Calculated properties

At the r²SCAN level, lanthanum lutetium oxide (space group R-3c) shows a formation energy of -3.79 eV per atom.
At the LDA level, gallium arsenide (space group Cmcm) (remark: doubtful: it includes the strain energy of another functional's geometry) shows a formation energy of -0.04 eV per atom. In experiments on GaAs (F-43m), the formation enthalpy is -71 kJ/mol (298 K).
At the MACE-MPA-0 (machine-learned potential) level, NaErTe2 (space group R-3m) shows a formation energy of -1.34 eV per atom.
According to PBEsol, NiPd3InBi (space group P3m1) has a formation energy of -0.21 eV per atom.
At the PET-OMat-S (machine-learned potential) level, Y3Ni3Mg2N2 (space group R-3m) shows a formation energy of -0.38 eV per atom.
At the WC level, Ba2PdAu3Ga4 (space group P-4m2) (remark: doubtful: it includes the strain energy of another functional's geometry) shows a formation energy of -0.64 eV per atom.
At the AM05 level, Ti2Fe2Rh2ZnAl (space group P-4m2) (remark: doubtful: it includes the strain energy of another functional's geometry) shows a formation energy of -0.60 eV per atom.
According to SCAN, K2Li2HfS4 (space group C2/m) has a formation energy of -1.67 eV per atom.
At the LDA level, Cs2GeClBr5 (space group I4mm) (remark: doubtful: it includes the strain energy of another functional's geometry) shows a formation energy of -1.46 eV per atom.
At the PBEsol level, BaCaCu4O6 (space group P21/m) shows a formation energy of -1.35 eV per atom.
At the BEEF-vdW level, Ta2CSeTe (space group P3m1) shows a formation energy of -0.63 eV per atom.
According to MS-PBEl, CrMn2Pt (space group Fm-3m) (remark: doubtful) has a formation energy of -0.35 eV per atom.
According to BEEF-vdW, Co2Nb3Ge4 (space group C2/m) (remark: doubtful: it includes the strain energy of another functional's geometry) has a formation energy of -0.17 eV per atom.
According to LDA, AuIn2BiSe2 (space group I-4m2) (remark: doubtful: it includes the strain energy of another functional's geometry) has a formation energy of -0.08 eV per atom.
According to r²SCAN, TiFe3Tl2 (space group P4/mmm) (remark: doubtful) has a formation energy of 0.32 eV per atom.
At the PBEsol level, CoPt3Ni2Ti3 (space group Imm2) shows a formation energy of -0.14 eV per atom.
At the AM05 level, CsTaBr3 (space group P6_3/mmc) (remark: doubtful: it includes the strain energy of another functional's geometry) shows a formation energy of -0.97 eV per atom.
At the MACE-MPA-0 (machine-learned potential) level, L10 FeNi (space group P4/mmm) shows a formation energy of -0.05 eV per atom.
At the r²SCAN level, CuGa2Te4 (space group I-42m) (started as I-42m) shows a formation energy of -0.31 eV per atom.
At the PBEsol level, ordered Mg0.5Cd0.5S0.75Se0.25 (space group Pmm2) shows a formation energy of -0.98 eV per atom.
According to HSE06, Nb3TiN3 (space group Immm) (remark: doubtful: it includes the strain energy of another functional's geometry) has a formation energy of -1.21 eV per atom.
At the rVV10 level, TiW3S4Se4 (space group P3m1) shows a formation energy of -0.77 eV per atom.
At the rVV10 level, C7H5As (space group Pc) shows a formation energy of 0.20 eV per atom.
According to revTPSS, Ge4SOTe2 (space group Fmm2) (remark: doubtful: it includes the strain energy of another functional's geometry) has a formation energy of -0.24 eV per atom.
At the PBEsol level, Ag4Au5Pd (space group P2/m) shows a formation energy of -0.08 eV per atom.
At the PBEsol level, monoclinic calcium carbide-III shows a formation energy of 0.06 eV per atom. In experiments on CaC2 (I4/mmm), the formation enthalpy is -62.7 kJ/mol (298 K).
According to PBEsol+D3(BJ)-ATM, Sr3Ta2TiO9 (space group P-3m1) has a formation energy of -3.16 eV per atom.
According to HSE06, Sc2S (space group P6_3mc) (remark: doubtful: it includes the strain energy of another functional's geometry) has a formation energy of -1.34 eV per atom.
According to SCAN, ordered Mg0.2Zn0.8Se0.4Te0.6 (space group R3m) (remark: doubtful: it includes the strain energy of another functional's geometry) has a formation energy of -0.65 eV per atom.
According to LDA, K3Ba6SbP2O3 (space group C2/m) (remark: doubtful: it includes the strain energy of another functional's geometry) has a formation energy of -1.69 eV per atom.
At the PBEsol+D3(BJ) level, Au2Al2S3Te (space group C2) (remark: doubtful: it includes the strain energy of another functional's geometry) shows a formation energy of -0.49 eV per atom.
At the AM05 level, Nb2GaC MAX phase (space group P63/mmc) (remark: doubtful: it includes the strain energy of another functional's geometry) shows a formation energy of -0.61 eV per atom.